{"compound": "Li3Ag", "space_group": "Pm-3m, No. 221", "method": "DFT (PBE)", "remark": "doubtful: the cell and its end members may not have kept one structure", "energy of mixing from Li and Ag in the Fm-3m structure [meV/atom]": -140.3}